LDA gives palladium copper phosphide (Pd5CuP) in P4/mmm a V/N of 13.8 Å^3/atom.